Ba2BiTaO6 (C2/m) by PBEsol -> lattice constant a 10.39 Å, lattice constant b 6.010 Å, lattice constant c 6.089 Å, density 8.130 g/cm³, mean distance to the nearest neighbour 2.161 Å, β of the conventional cell 125.2 °
Sr3PbSn2O9 (strontium lead tin oxide) (#164), at 4 GPa by HSE06 -> calculated smallest direct gap 2.584 eV
C18H15ClF3NO (P1) by r2SCAN+D3(BJ) -> density 1.504 g/cm³, mean distance to the nearest neighbour 1.156 Å, lattice constant a 4.942 Å, lattice constant b 8.116 Å, lattice constant c 10.20 Å, mean distance from the Cl site to its first shell of neighbours 1.741 Å
CaSbSe3 (R-3) by N12 -> electron effective mass 0.68 electron masses
CaGe2P2 (#166) by rev-vdW-DF2 -> formation energy -0.5 eV per atom
ScHfNi4Si2 (scandium hafnium nickel silicide) (#38) by PBEsol -> density of states within about 0.2 eV of the Fermi level 0.488 states/eV per atom, shear modulus (Hill average) 86.86 GPa, Young's modulus (Hill average) 223.6 GPa, Poisson's ratio (Hill average) 0.287, longitudinal speed of sound in a polycrystal 6.009 km/s, transverse speed of sound in a polycrystal 3.284 km/s
Ni5S5O3 (#8) by PBEsol -> volume 13 Å³ per atom
Cs2Hg2Br2I3Cl (#6), +1.6% uniaxial strain along [001], other dimensions held by LDA (remark: doubtful: the cell may not be fully relaxed) -> calculated band gap 2.2 eV